Relaxed structures from a DFT study of the reaction Ru(Me-amd)2(CO)2* → Ru(Me-amd)(CO)2* + Me-amd* on Ru(10-15) precovered with 5.9 CH3 per nm²

They can include metastable forms and reference structures, such as a clean host or a free molecule. Learned potentials proposed many of the starting structures, and made any amorphous part.

A slab (C10H30Ru100), relaxed in rev-vdW-DF2 with the first 50 atoms held:
140
Lattice="14.2115 0 0 -6.4626 11.9131 0 0 0 25" pbc="T T F"
Ru 7.378 0.919 6
Ru 6.086 3.301 6
Ru 4.793 5.684 6
Ru 3.501 8.067 6
Ru 2.208 10.449 6
Ru 0.273 0.148 6.134
Ru -1.02 2.53 6.134
Ru -2.312 4.913 6.134
Ru -3.605 7.296 6.134
Ru -4.897 9.678 6.134
Ru 4.793 1.058 6.803
Ru 3.501 3.441 6.803
Ru 2.208 5.824 6.803
Ru 0.916 8.206 6.803
Ru -0.377 10.589 6.803
Ru 11.899 0.287 6.937
Ru 10.607 2.67 6.937
Ru 9.314 5.053 6.937
Ru 8.022 7.435 6.937
Ru 6.729 9.818 6.937
Ru 2.208 1.198 7.607
Ru 0.916 3.581 7.607
Ru -0.377 5.963 7.607
Ru -1.669 8.346 7.607
Ru -2.962 10.729 7.607
Ru 9.314 0.427 7.741
Ru 8.022 2.81 7.741
Ru 6.729 5.192 7.741
Ru 5.437 7.575 7.741
Ru 4.144 9.957 7.741
Ru -0.377 1.338 8.411
Ru -1.669 3.72 8.411
Ru -2.962 6.103 8.411
Ru -4.254 8.485 8.411
Ru -5.547 10.868 8.411
Ru 6.729 0.567 8.544
Ru 5.437 2.949 8.544
Ru 4.144 5.332 8.544
Ru 2.852 7.714 8.544
Ru 1.559 10.097 8.544
Ru 11.25 1.477 9.214
Ru 9.957 3.86 9.214
Ru 8.665 6.242 9.214
Ru 7.372 8.625 9.214
Ru 6.08 11.008 9.214
Ru 4.144 0.706 9.348
Ru 2.852 3.089 9.348
Ru 1.559 5.471 9.348
Ru 0.267 7.854 9.348
Ru -1.026 10.237 9.348
Ru 8.675 1.619 10.008
Ru 7.386 4.005 10.009
Ru 6.084 6.381 10.013
Ru 4.797 8.765 10.02
Ru 3.498 11.158 10.02
Ru 1.58 0.854 10.109
Ru 0.275 3.242 10.124
Ru -1.017 5.62 10.114
Ru -2.311 7.99 10.111
Ru -3.596 10.374 10.123
Ru 6.091 1.76 10.786
Ru 4.791 4.143 10.793
Ru 3.486 6.498 10.789
Ru 2.179 8.894 10.782
Ru 0.885 11.294 10.78
Ru 11.893 3.342 10.925
Ru 10.603 5.742 10.922
Ru 9.287 8.15 10.932
Ru 13.161 0.955 10.972
Ru 7.977 10.517 10.974
Ru 3.503 1.913 11.615
Ru 2.195 4.275 11.62
Ru 0.902 6.661 11.642
Ru -0.421 9.044 11.598
Ru -1.68 11.409 11.644
Ru 10.581 1.132 11.72
Ru 9.304 3.503 11.718
Ru 7.984 5.879 11.725
Ru 6.705 8.247 11.724
Ru 5.369 10.625 11.79
Ru 0.918 2.018 12.309
Ru -1.712 6.787 12.309
Ru -4.273 11.588 12.314
Ru -0.441 4.418 12.36
Ru -3.011 9.133 12.357
Ru 7.967 1.237 12.47
Ru 6.682 3.625 12.472
Ru 5.406 6.014 12.461
Ru 4.09 8.402 12.46
Ru 2.79 10.743 12.48
Ru 11.244 4.654 13.116
Ru 9.951 6.891 13.086
Ru 5.502 1.437 13.217
Ru 12.613 2.26 13.159
Ru 8.773 9.344 13.162
Ru 4.235 3.77 13.257
Ru 1.528 8.488 13.338
Ru 0.291 10.992 13.26
Ru 7.499 11.791 13.287
Ru 2.864 6.179 13.354
C 4.44 10.129 13.829
H 5.411 10.707 13.827
H 2.55 0.391 14.238
H 1.678 1.935 14.244
C 1.498 0.817 14.269
H -0.059 4.638 14.306
H -2.615 9.368 14.297
H 4.649 9.198 14.414
H 3.71 10.753 14.419
C -0.654 3.693 14.567
C -3.726 9.387 14.568
H 11.847 1.643 14.787
C 10.16 5.331 14.844
H 7.826 9.042 14.79
C 12.658 0.808 14.883
C 3.065 4.58 14.946
C 0.273 9.493 14.895
C 7.566 10.175 14.874
H -0.555 10.297 14.886
H 3.282 3.453 14.979
H 9.484 6.248 14.951
H 0.072 3.077 15.116
H 9.464 4.503 15.053
H 3.369 7.014 15.094
C 2.456 7.696 15.109
H -0.325 8.578 15.058
H -3.83 10.338 15.11
H 1.984 4.611 15.164
H 6.524 10.076 15.2
H 5.543 11.91 15.227
H 1.136 0.609 15.287
H -1.42 4.058 15.269
H -3.831 8.551 15.277
H 10.908 5.437 15.647
H 2.898 8.603 15.551
H 13.293 1.127 15.723
H 8.168 10.539 15.721
H 3.634 5.004 15.784
H 1.731 7.264 15.816
H 0.881 9.717 15.782
